Compound	Space group	Method	Density of states within about 0.2 eV of the Fermi level [states/eV per atom]
CaAg2Si2	I4/mmm	GGA-PBEsol	0.272